Relaxed structures from a DFT study of Cl at the coincidence interface of Mo(110) with β-Si3N4(0001)

They can include metastable forms and reference structures, such as a clean host or a free molecule. Learned potentials proposed many of the starting structures, and made any amorphous part.

A periodic cell (ClMo89N64Si48), relaxed in r2SCAN with the first 43 atoms held:
202
Lattice="0 7.7175 0 -13.6428 0 0 -1.589 -1.1952 25.0863" pbc="T T T"
Mo -8.42 0.877 0.298
Mo -11.044 1.123 0.42
Mo -5.679 1.087 0.377
Mo -12.134 3.573 0.398
Mo -6.43 3.648 0.365
Mo -1.152 3.65 0.389
Mo -9.145 3.692 0.401
Mo -12.894 6.326 0.419
Mo -1.97 6.362 0.403
Mo -0.095 1.065 0.539
Mo -3.803 3.901 0.468
Mo -4.747 6.328 0.488
Mo -2.956 1.171 0.599
Mo -10.226 6.048 0.669
Mo -7.429 6.262 0.733
N -11.529 1.501 22.033
N -2.222 1.028 22.066
N -6.637 1.457 22.091
Si -14.833 2.458 22.116
N -9.056 4.964 22.099
N -4.761 5.199 22.065
N -13.46 5.405 22.12
Si -10.848 -0.092 22.189
Si -8.401 1.648 22.213
Si -4.013 3.615 22.18
N -2.261 3.849 22.215
Si -1.586 5.47 22.223
Si -7.99 6.339 22.232
N -9.079 0.025 22.329
N -4.514 -0.034 23.431
Si -12.052 2.371 23.426
N -13.751 2.521 23.428
Si -2.784 0.249 23.51
Si -5.623 1.343 23.496
Si -12.49 5.491 23.542
Si -5.175 6.053 23.508
N -11.491 -0.788 23.635
N -8.998 2.539 23.582
N -4.45 2.666 23.573
N -11.335 4.028 23.596
Si -9.538 4.213 23.588
N -6.906 6.341 23.62
N -2.11 6.243 23.74
Mo -10.156 2.35 2.571
Mo -7.415 2.395 2.598
Mo -0.176 4.969 2.597
Mo -11.985 7.51 2.637
Mo -6.504 -0.112 2.722
Mo -12.909 2.385 2.694
Mo -4.71 2.432 2.674
Mo -1.981 2.438 2.656
Mo -11.083 4.901 2.678
Mo -8.315 4.919 2.743
Mo -5.601 4.96 2.723
Mo -2.891 5.005 2.675
Mo -9.252 7.54 2.682
Mo -3.817 7.549 2.678
Mo -1.08 7.531 2.667
Mo -13.815 1.106 4.876
Mo -11.077 1.087 4.886
Mo -8.36 1.098 4.885
Mo -5.618 1.109 4.887
Mo -2.899 1.111 4.905
Mo -11.991 3.648 4.877
Mo -9.259 3.65 4.881
Mo -6.521 3.663 4.911
Mo -3.794 3.679 4.907
Mo -1.078 3.687 4.895
Mo -12.899 6.239 4.874
Mo -10.179 6.239 4.888
Mo -7.441 6.244 4.916
Mo -4.715 6.245 4.916
Mo -1.986 6.25 4.901
Mo -12 -0.197 7.104
Mo -9.264 -0.187 7.107
Mo -6.526 -0.191 7.147
Mo -1.078 -0.188 7.1
Mo -12.906 2.376 7.106
Mo -10.178 2.373 7.102
Mo -7.438 2.395 7.114
Mo -4.706 2.396 7.139
Mo -1.987 2.378 7.116
Mo -13.801 4.935 7.108
Mo -11.09 4.946 7.105
Mo -8.365 4.957 7.11
Mo -5.615 4.975 7.14
Mo -2.9 4.958 7.142
Mo -3.79 -0.186 7.155
Mo -5.661 1.045 9.312
Mo -13.85 1.123 9.342
Mo -11.103 1.103 9.312
Mo -8.366 1.098 9.327
Mo -9.276 3.667 9.33
Mo -6.566 3.692 9.287
Mo -3.807 3.666 9.329
Mo -12.907 6.232 9.317
Mo -10.192 6.204 9.336
Mo -7.459 6.224 9.343
Mo -1.909 6.2 9.306
Mo -2.916 1.078 9.377
Mo -11.974 3.627 9.361
Mo -1.073 3.628 9.352
Mo -4.748 6.276 9.501
Mo -4.843 2.434 11.349
Mo -12.066 -0.19 11.447
Mo -9.265 -0.18 11.419
Cl -3.022 5.819 11.382
Mo -7.479 2.412 11.489
Mo -13.585 4.93 11.502
Mo -1.153 -0.156 11.559
Mo -6.594 -0.075 11.644
Mo -12.938 2.317 11.6
Mo -10.256 2.323 11.589
Mo -8.348 4.844 11.571
Mo -11.079 4.967 11.562
Mo -2.042 2.326 11.699
Mo -5.776 5.013 11.704
Mo -3.999 0.297 12.026
N -2.378 0.735 13.182
N -2.326 3.637 13.322
N -6.821 1.341 13.448
N -11.55 1.458 13.384
Si -4.048 3.602 13.449
N -9.102 4.972 13.544
N -4.861 5.138 13.535
Si -10.947 -0.255 13.573
Si -8.558 1.597 13.588
Si -14.323 3.399 13.615
Si -8.042 6.357 13.594
Si -0.884 6.438 13.62
N -9.21 -0.034 13.67
N -13.565 5.022 13.801
N -4.592 0.015 14.638
Si -2.828 0.272 14.821
Si -5.69 1.437 14.802
Si -12.029 2.25 14.88
N -4.571 2.782 14.927
N -11.319 3.854 14.885
Si -9.579 4.078 14.923
Si -5.305 6.09 14.864
N -13.766 2.507 14.991
N -8.907 2.479 15.027
N -7.038 6.317 15.012
N -1.927 6.486 14.979
N -11.447 6.674 15.038
Si -12.375 5.202 15.057
N -2.324 1.103 16.296
N -6.606 1.448 16.329
Si -1.222 2.478 16.333
Si -4.041 3.683 16.327
N -2.269 3.904 16.273
N -4.772 5.298 16.338
Si -10.851 -0.182 16.438
N -9.096 0.008 16.421
N -11.591 1.408 16.354
Si -8.366 1.616 16.422
N -9.102 4.909 16.395
Si -1.525 5.497 16.378
Si -8.045 6.313 16.43
N -13.41 5.293 16.46
N -4.557 0.025 17.723
Si -2.799 0.222 17.75
Si -5.603 1.448 17.761
Si -12.11 2.275 17.776
N -13.882 2.42 17.785
N -4.542 2.858 17.786
N -11.381 3.883 17.815
Si -9.614 4.069 17.829
Si -5.277 6.13 17.786
N -2.037 6.345 17.813
N -8.849 2.48 17.853
Si -12.422 5.303 17.88
N -7.041 6.296 17.854
N -11.36 6.711 17.88
N -2.285 1.037 19.207
N -11.601 1.443 19.219
N -6.589 1.47 19.22
Si -1.227 2.452 19.223
Si -4.03 3.679 19.243
N -2.269 3.874 19.235
N -4.788 5.272 19.223
Si -10.835 -0.146 19.301
N -9.076 0.029 19.329
Si -8.353 1.638 19.293
N -9.095 4.915 19.262
N -13.431 5.35 19.294
Si -1.56 5.486 19.277
Si -8.031 6.323 19.304
Si -2.799 0.193 20.65
Si -12.101 2.324 20.63
N -13.866 2.453 20.643
N -11.356 -0.963 20.749
N -4.56 0.006 20.674
Si -5.604 1.432 20.661
N -8.858 2.486 20.729
N -4.52 2.818 20.684
N -11.38 3.934 20.719
Si -9.603 4.089 20.708
Si -12.425 5.354 20.715
Si -5.276 6.107 20.672
N -7.033 6.313 20.736
N -2.074 6.308 20.73

A periodic cell (ClMo89N64Si48), relaxed in r2SCAN with the first 43 atoms held:
202
Lattice="0 7.7175 0 -13.6428 0 0 -1.589 -1.1952 25.0863" pbc="T T T"
Mo -8.42 0.877 0.298
Mo -11.044 1.123 0.42
Mo -5.679 1.087 0.377
Mo -12.134 3.573 0.398
Mo -6.43 3.648 0.365
Mo -1.152 3.65 0.389
Mo -9.145 3.692 0.401
Mo -12.894 6.326 0.419
Mo -1.97 6.362 0.403
Mo -0.095 1.065 0.539
Mo -3.803 3.901 0.468
Mo -4.747 6.328 0.488
Mo -2.956 1.171 0.599
Mo -10.226 6.048 0.669
Mo -7.429 6.262 0.733
N -11.529 1.501 22.033
N -2.222 1.028 22.066
N -6.637 1.457 22.091
Si -14.833 2.458 22.116
N -9.056 4.964 22.099
N -4.761 5.199 22.065
N -13.46 5.405 22.12
Si -10.848 -0.092 22.189
Si -8.401 1.648 22.213
Si -4.013 3.615 22.18
N -2.261 3.849 22.215
Si -1.586 5.47 22.223
Si -7.99 6.339 22.232
N -9.079 0.025 22.329
N -4.514 -0.034 23.431
Si -12.052 2.371 23.426
N -13.751 2.521 23.428
Si -2.784 0.249 23.51
Si -5.623 1.343 23.496
Si -12.49 5.491 23.542
Si -5.175 6.053 23.508
N -11.491 -0.788 23.635
N -8.998 2.539 23.582
N -4.45 2.666 23.573
N -11.335 4.028 23.596
Si -9.538 4.213 23.588
N -6.906 6.341 23.62
N -2.11 6.243 23.74
Mo -10.155 2.357 2.578
Mo -7.414 2.401 2.605
Mo -0.172 4.975 2.599
Mo -11.983 7.515 2.642
Mo -6.505 -0.105 2.719
Mo -12.904 2.391 2.698
Mo -4.707 2.438 2.672
Mo -1.976 2.445 2.655
Mo -11.081 4.91 2.685
Mo -8.315 4.928 2.745
Mo -5.599 4.969 2.725
Mo -2.886 5.012 2.674
Mo -9.251 7.548 2.684
Mo -1.074 7.537 2.668
Mo -3.815 7.557 2.681
Mo -13.807 1.115 4.885
Mo -11.072 1.102 4.898
Mo -8.359 1.11 4.889
Mo -5.614 1.126 4.891
Mo -2.883 1.12 4.901
Mo -11.994 3.666 4.888
Mo -9.255 3.666 4.891
Mo -6.522 3.679 4.908
Mo -3.785 3.695 4.905
Mo -1.07 3.699 4.898
Mo -12.892 6.25 4.886
Mo -10.175 6.252 4.902
Mo -7.439 6.261 4.924
Mo -4.714 6.261 4.913
Mo -1.974 6.263 4.902
Mo -12.001 -0.172 7.119
Mo -9.259 -0.162 7.126
Mo -3.788 -0.167 7.134
Mo -1.077 -0.167 7.123
Mo -12.895 2.402 7.12
Mo -10.172 2.401 7.107
Mo -7.432 2.415 7.112
Mo -4.692 2.409 7.114
Mo -1.981 2.413 7.126
Mo -13.807 4.973 7.141
Mo -11.09 4.965 7.112
Mo -8.363 4.978 7.133
Mo -5.601 4.979 7.135
Mo -2.882 4.991 7.141
Mo -6.531 -0.166 7.154
Mo -5.626 1.077 9.313
Mo -8.373 1.193 9.348
Mo -9.256 3.692 9.332
Mo -6.521 3.701 9.281
Mo -12.9 6.254 9.329
Mo -11.13 1.145 9.351
Mo -2.895 1.095 9.36
Mo -13.843 1.168 9.356
Mo -11.974 3.671 9.369
Mo -3.779 3.718 9.369
Mo -1.088 3.703 9.379
Mo -10.258 6.222 9.363
Mo -7.383 6.217 9.361
Mo -4.708 6.246 9.407
Mo -1.986 6.277 9.41
Cl -8.876 -0.452 11.005
Mo -4.729 2.461 11.36
Mo -12.128 -0.094 11.532
Mo -13.615 4.956 11.489
Mo -1.01 -0.156 11.567
Mo -6.313 -0.048 11.647
Mo -12.91 2.388 11.579
Mo -10.213 2.386 11.607
Mo -7.385 2.504 11.557
Mo -8.252 4.731 11.607
Mo -11.023 4.894 11.627
Mo -3.816 -0.031 11.7
Mo -2.056 2.303 11.708
Mo -5.632 5.035 11.668
Mo -2.872 5.01 11.662
N -2.37 0.682 13.124
N -11.531 1.369 13.279
N -6.789 1.353 13.441
N -2.363 3.653 13.36
Si -4.105 3.513 13.514
N -9.157 5.01 13.505
N -4.668 5.175 13.527
Si -1.351 6.103 13.468
Si -10.81 -0.403 13.555
Si -8.542 1.566 13.597
Si -14.31 3.354 13.595
Si -7.991 6.341 13.619
N -9.128 -0.053 13.72
N -13.666 5.002 13.787
N -4.603 0.009 14.751
Si -2.847 0.256 14.796
Si -5.704 1.393 14.84
Si -12.031 2.192 14.811
N -11.362 3.834 14.802
Si -9.611 4.077 14.896
Si -5.239 6.09 14.888
N -13.774 2.446 14.961
N -8.914 2.481 15.019
N -4.61 2.756 14.982
Si -12.436 5.204 15.008
N -6.996 6.249 15.026
N -2.04 6.436 14.996
N -11.432 6.633 15.024
N -2.323 1.08 16.278
N -11.586 1.389 16.313
N -6.631 1.425 16.349
Si -1.218 2.444 16.322
N -2.266 3.871 16.277
Si -10.85 -0.208 16.421
N -9.095 -0.01 16.444
Si -8.387 1.607 16.425
Si -4.035 3.657 16.362
N -9.119 4.901 16.374
N -13.43 5.291 16.44
N -4.758 5.267 16.36
Si -1.551 5.484 16.374
Si -8.038 6.294 16.432
N -4.565 0.009 17.745
Si -2.807 0.208 17.741
Si -12.108 2.261 17.745
Si -5.614 1.427 17.775
N -13.879 2.4 17.772
N -4.545 2.833 17.809
N -11.39 3.874 17.783
Si -9.624 4.065 17.817
Si -5.276 6.112 17.795
N -2.046 6.331 17.816
N -8.864 2.475 17.855
Si -12.434 5.296 17.858
N -7.042 6.273 17.859
N -11.371 6.703 17.87
N -2.284 1.028 19.199
N -11.601 1.439 19.202
N -6.598 1.461 19.23
Si -1.224 2.441 19.214
N -2.268 3.863 19.236
N -4.789 5.258 19.233
Si -10.841 -0.153 19.291
N -9.082 0.023 19.333
Si -8.362 1.632 19.295
Si -4.028 3.666 19.255
N -9.105 4.911 19.255
N -13.433 5.341 19.284
Si -1.562 5.478 19.275
Si -8.037 6.317 19.304
Si -2.798 0.19 20.647
Si -12.101 2.319 20.619
N -13.866 2.446 20.639
N -11.361 -0.963 20.747
N -4.56 0.002 20.678
Si -5.606 1.426 20.664
N -8.862 2.484 20.73
N -4.519 2.81 20.694
N -11.383 3.931 20.711
Si -9.606 4.088 20.705
Si -12.428 5.351 20.708
Si -5.278 6.104 20.672
N -7.036 6.309 20.736
N -2.073 6.304 20.73

A periodic cell (ClMo90N64Si48), relaxed in r2SCAN with the first 43 atoms held:
203
Lattice="0 7.7175 0 -13.6428 0 0 -1.589 -1.1952 25.0863" pbc="T T T"
Mo -8.42 0.877 0.298
Mo -11.044 1.123 0.42
Mo -5.679 1.087 0.377
Mo -12.134 3.573 0.398
Mo -6.43 3.648 0.365
Mo -1.152 3.65 0.389
Mo -9.145 3.692 0.401
Mo -12.894 6.326 0.419
Mo -1.97 6.362 0.403
Mo -0.095 1.065 0.539
Mo -3.803 3.901 0.468
Mo -4.747 6.328 0.488
Mo -2.956 1.171 0.599
Mo -10.226 6.048 0.669
Mo -7.429 6.262 0.733
N -11.529 1.501 22.033
N -2.222 1.028 22.066
N -6.637 1.457 22.091
Si -14.833 2.458 22.116
N -9.056 4.964 22.099
N -4.761 5.199 22.065
N -13.46 5.405 22.12
Si -10.848 -0.092 22.189
Si -8.401 1.648 22.213
Si -4.013 3.615 22.18
N -2.261 3.849 22.215
Si -1.586 5.47 22.223
Si -7.99 6.339 22.232
N -9.079 0.025 22.329
N -4.514 -0.034 23.431
Si -12.052 2.371 23.426
N -13.751 2.521 23.428
Si -2.784 0.249 23.51
Si -5.623 1.343 23.496
Si -12.49 5.491 23.542
Si -5.175 6.053 23.508
N -11.491 -0.788 23.635
N -8.998 2.539 23.582
N -4.45 2.666 23.573
N -11.335 4.028 23.596
Si -9.538 4.213 23.588
N -6.906 6.341 23.62
N -2.11 6.243 23.74
Mo -10.16 2.363 2.579
Mo -7.413 2.406 2.6
Mo -0.174 4.98 2.604
Mo -11.988 7.52 2.645
Mo -6.505 -0.101 2.719
Mo -12.909 2.399 2.7
Mo -4.704 2.445 2.674
Mo -1.974 2.45 2.658
Mo -11.087 4.917 2.683
Mo -8.32 4.931 2.745
Mo -5.597 4.973 2.721
Mo -2.886 5.015 2.678
Mo -1.074 7.543 2.673
Mo -9.255 7.555 2.68
Mo -3.811 7.562 2.681
Mo -13.811 1.126 4.895
Mo -11.083 1.116 4.897
Mo -8.367 1.122 4.881
Mo -5.61 1.134 4.889
Mo -2.883 1.131 4.911
Mo -12.004 3.678 4.897
Mo -9.263 3.677 4.884
Mo -6.521 3.689 4.903
Mo -3.782 3.703 4.908
Mo -1.074 3.71 4.91
Mo -12.902 6.267 4.896
Mo -10.185 6.265 4.9
Mo -7.442 6.273 4.912
Mo -4.71 6.269 4.911
Mo -1.974 6.276 4.911
Mo -12.004 -0.151 7.14
Mo -3.785 -0.152 7.141
Mo -9.265 -0.147 7.111
Mo -6.529 -0.15 7.126
Mo -12.904 2.42 7.132
Mo -10.178 2.41 7.102
Mo -7.433 2.426 7.104
Mo -4.696 2.426 7.119
Mo -11.094 4.989 7.122
Mo -8.369 4.991 7.11
Mo -5.606 4.998 7.129
Mo -2.884 5.013 7.149
Mo -1.075 -0.143 7.153
Mo -1.974 2.419 7.154
Mo -13.812 4.997 7.154
Mo -5.638 1.094 9.292
Mo -8.336 1.159 9.306
Mo -11.971 3.692 9.345
Mo -9.245 3.707 9.298
Mo -6.549 3.73 9.292
Mo -10.192 6.279 9.349
Mo -7.446 6.27 9.329
Mo -2.905 1.113 9.398
Mo -11.083 1.156 9.363
Mo -3.809 3.728 9.365
Mo -1.096 3.729 9.375
Mo -12.89 6.299 9.376
Mo -4.751 6.279 9.396
Mo -2.005 6.289 9.43
Mo -13.82 1.132 9.454
Mo -9.182 -0.112 11.39
Mo -4.783 2.482 11.357
Mo -12.913 2.453 11.538
Mo -7.424 2.462 11.504
Mo -8.345 4.891 11.516
Mo -13.64 5.001 11.486
Mo -11.002 5.024 11.5
Mo -6.474 -0.036 11.605
Mo -10.204 2.402 11.577
Mo -2.972 5.027 11.569
Mo -1.116 -0.141 11.693
Mo -3.828 -0.003 11.693
Mo -2.075 2.354 11.724
Mo -5.713 5.105 11.663
Mo -11.955 -0.135 11.773
N -2.476 0.741 13.126
N -11.571 1.745 13.072
N -6.775 1.358 13.441
N -2.34 3.853 13.433
Si -4.112 3.53 13.497
N -4.686 5.181 13.503
Si -7.82 6.321 13.522
N -9.041 -0.093 13.647
Si -8.529 1.572 13.567
Si -14.271 3.255 13.578
N -9.283 5.138 13.593
Si -1.636 5.64 13.561
Si -10.447 6.596 13.583
Cl -13.451 -0.104 13.708
N -13.69 4.909 13.779
N -4.615 0.002 14.754
Si -2.863 0.223 14.793
Si -5.695 1.397 14.832
Si -12.011 2.198 14.769
N -11.369 3.818 14.877
Si -9.64 4.06 14.949
Si -5.22 6.077 14.892
N -13.761 2.469 15
N -8.917 2.471 14.996
N -4.588 2.756 14.97
Si -12.471 5.158 15.026
N -6.97 6.199 15.012
N -2.167 6.342 15.018
N -11.299 6.463 15.082
N -2.302 1.037 16.268
N -11.583 1.346 16.272
N -6.623 1.429 16.341
Si -1.213 2.421 16.333
N -2.266 3.84 16.309
Si -10.827 -0.242 16.397
N -9.071 -0.031 16.388
Si -8.379 1.594 16.411
Si -4.032 3.641 16.368
N -9.081 4.864 16.399
N -4.752 5.249 16.365
Si -1.58 5.461 16.411
Si -8.019 6.265 16.413
N -13.455 5.309 16.451
N -4.564 -0.001 17.742
Si -2.806 0.196 17.744
Si -12.1 2.236 17.721
Si -5.613 1.416 17.774
N -13.871 2.378 17.775
N -8.869 2.448 17.846
N -4.542 2.818 17.813
N -11.389 3.859 17.782
Si -9.62 4.044 17.83
Si -5.27 6.1 17.795
N -2.059 6.318 17.84
Si -12.429 5.291 17.856
N -7.035 6.266 17.851
N -11.358 6.694 17.868
N -2.283 1.022 19.198
N -11.595 1.431 19.193
N -6.598 1.453 19.228
Si -1.217 2.431 19.216
N -2.263 3.853 19.244
N -4.787 5.248 19.235
Si -10.839 -0.162 19.286
N -9.078 0.009 19.32
Si -8.362 1.617 19.292
Si -4.024 3.657 19.257
N -9.096 4.896 19.259
N -13.428 5.337 19.286
Si -1.558 5.469 19.289
Si -8.032 6.305 19.297
Si -2.798 0.188 20.648
Si -12.097 2.314 20.612
N -13.862 2.439 20.64
N -11.358 -0.966 20.747
N -4.56 -0.002 20.677
Si -5.606 1.421 20.665
N -8.862 2.475 20.727
N -4.519 2.805 20.696
N -11.379 3.926 20.711
Si -9.603 4.081 20.708
Si -12.424 5.348 20.709
Si -5.277 6.099 20.671
N -7.035 6.305 20.733
N -2.072 6.302 20.735

A slab (ClMo90N64Si48), relaxed in r2SCAN with the first 43 atoms held:
203
Lattice="0 7.7175 0 -13.6428 0 0 0 0 36.51" pbc="T T F"
N -2.222 1.028 15.489
N -11.529 1.501 15.456
N -6.637 1.457 15.515
Si -1.19 2.458 15.539
N -9.056 4.964 15.523
N -4.761 5.199 15.489
N -13.46 5.405 15.544
Si -8.401 1.648 15.637
Si -4.013 3.615 15.604
N -2.261 3.849 15.639
Si -1.586 5.47 15.646
Si -10.848 7.625 15.613
Si -7.99 6.339 15.655
N -9.079 0.025 15.752
Si -12.052 2.371 16.849
Si -2.784 0.249 16.934
Si -5.623 1.343 16.92
N -0.108 2.521 16.851
Si -5.175 6.053 16.932
N -4.514 7.683 16.855
N -8.998 2.539 17.006
N -4.45 2.666 16.996
N -11.335 4.028 17.02
Si -9.538 4.213 17.011
Si -12.49 5.491 16.966
N -6.906 6.341 17.044
N -11.491 6.929 17.059
N -2.11 6.243 17.164
Mo -10.009 7.399 18.808
Mo -0.08 2.378 18.908
Mo -10.734 2.497 18.911
Mo -8.019 2.453 18.875
Mo -2.741 2.455 18.899
Mo -0.84 5.131 18.929
Mo -3.559 5.167 18.913
Mo -12.633 7.645 18.93
Mo -7.268 7.608 18.887
Mo -5.392 2.706 18.978
Mo -6.336 5.132 18.998
Mo -1.684 7.586 19.049
Mo -4.545 7.692 19.109
Mo -11.815 4.852 19.179
Mo -9.018 5.067 19.243
N -2.363 4.242 6.619
N -9.1 0.045 6.715
N -2.053 7.691 6.694
N -11.547 1.458 6.889
N -6.644 1.482 6.898
N -9.165 4.96 6.915
N -4.968 5.293 6.873
Si -10.791 0.071 7.144
Si -8.222 1.502 7.147
Si -3.992 4.043 7.107
N -0.079 5.205 7.15
Si -1.655 6.111 7.055
Si -8.286 6.277 7.158
Si -0.918 3.73 7.289
Si -2.848 0.058 8.229
Si -5.604 1.476 8.223
Si -12.09 2.286 8.241
N -4.615 0.045 8.262
N -0.239 2.561 8.295
N -4.426 2.84 8.276
N -11.419 3.913 8.267
Si -9.65 4.095 8.27
Si -5.343 6.152 8.251
N -8.94 2.463 8.367
Si -12.458 5.311 8.377
N -7.115 6.39 8.387
N -11.382 6.715 8.353
N -2.303 6.177 8.648
N -2.279 0.975 9.693
Si -1.26 2.367 9.749
N -9.128 0.043 9.771
N -11.674 1.441 9.755
N -6.591 1.529 9.76
Si -8.352 1.659 9.828
Si -4.051 3.687 9.781
N -2.257 3.806 9.758
N -9.135 4.896 9.793
N -4.886 5.247 9.762
Si -8.088 6.315 9.847
Si -10.896 7.585 9.836
N -13.421 5.363 9.856
Si -1.564 5.424 9.926
N -4.573 -0.001 11.194
Si -2.81 0.172 11.172
Si -5.605 1.431 11.193
Si -12.133 2.29 11.194
N -0.253 2.404 11.187
N -4.527 2.828 11.218
N -11.401 3.893 11.236
Si -9.639 4.078 11.238
Si -5.307 6.111 11.201
N -8.873 2.487 11.26
Si -12.433 5.317 11.275
N -7.078 6.315 11.261
N -2.062 6.297 11.332
N -11.371 6.731 11.27
N -2.287 1.02 12.624
N -11.608 1.452 12.633
N -6.599 1.47 12.648
Si -1.238 2.435 12.639
N -4.822 5.248 12.647
N -9.09 0.037 12.729
Si -8.36 1.644 12.706
Si -4.035 3.667 12.674
N -2.272 3.858 12.689
N -9.11 4.918 12.678
N -13.426 5.346 12.714
Si -8.049 6.328 12.721
Si -10.847 7.582 12.709
Si -1.559 5.467 12.754
Si -2.805 0.191 14.073
Si -5.609 1.425 14.085
Si -12.104 2.325 14.051
N -0.225 2.447 14.061
N -8.861 2.486 14.148
N -4.523 2.809 14.115
N -11.38 3.932 14.148
Si -9.605 4.089 14.128
Si -12.422 5.352 14.134
Si -5.284 6.101 14.091
N -4.565 7.717 14.107
N -7.044 6.316 14.152
N -2.079 6.306 14.182
N -11.358 6.759 14.163
Mo -11.742 1.156 21.087
Mo -9.007 1.2 21.11
Mo -1.759 3.774 21.105
Mo -13.569 6.315 21.148
Mo -6.295 1.24 21.182
Mo -3.562 1.244 21.161
Mo -0.847 1.192 21.209
Mo -12.669 3.708 21.194
Mo -7.192 3.768 21.232
Mo -4.475 3.812 21.184
Mo -10.842 6.346 21.192
Mo -2.661 6.337 21.179
Mo -8.095 6.413 21.232
Mo -5.405 6.359 21.186
Mo -9.905 3.725 21.253
Mo -13.574 2.462 23.395
Mo -10.842 2.466 23.407
Mo -8.109 2.478 23.42
Mo -5.375 2.49 23.405
Mo -2.656 2.495 23.402
Mo -0.836 5.048 23.396
Mo -11.763 5.053 23.412
Mo -9.033 5.061 23.433
Mo -6.3 5.057 23.416
Mo -3.565 5.064 23.398
Mo -12.656 7.615 23.41
Mo -9.946 7.634 23.4
Mo -7.209 7.639 23.4
Mo -4.474 7.637 23.412
Mo -1.748 7.628 23.392
Mo -11.757 1.193 25.625
Mo -9.03 1.197 25.645
Mo -6.296 1.201 25.636
Mo -3.565 1.2 25.624
Mo -0.837 1.197 25.627
Mo -12.663 3.766 25.64
Mo -9.939 3.769 25.636
Mo -7.207 3.77 25.642
Mo -4.476 3.773 25.637
Mo -1.748 3.768 25.621
Mo -13.573 6.338 25.64
Mo -8.117 6.346 25.641
Mo -5.385 6.349 25.634
Mo -2.652 6.341 25.633
Mo -10.846 6.342 25.651
Mo -13.58 2.464 27.85
Mo -10.854 2.483 27.888
Mo -8.12 2.483 27.874
Mo -5.386 2.479 27.873
Mo -2.656 2.485 27.87
Mo -11.761 5.054 27.897
Mo -9.028 5.057 27.887
Mo -6.295 5.054 27.874
Mo -3.568 5.055 27.863
Mo -0.831 5.051 27.893
Mo -12.657 7.622 27.892
Mo -9.924 7.632 27.863
Mo -7.206 7.628 27.874
Mo -4.477 7.628 27.872
Mo -1.754 7.625 27.868
Mo -11.762 1.23 29.995
Mo -9.024 1.18 30.002
Mo -6.294 1.186 29.999
Mo -3.569 1.194 30
Mo -0.833 1.198 29.997
Mo -9.868 3.727 30.006
Mo -12.65 3.751 30.046
Mo -7.191 3.765 30.009
Mo -4.48 3.772 30
Mo -1.766 3.771 29.988
Mo -10.805 6.322 30.048
Mo -8.128 6.333 30.009
Mo -5.384 6.332 29.999
Mo -2.662 6.339 30.002
Mo -13.64 6.389 30.047
Cl -12.3 5.449 31.947
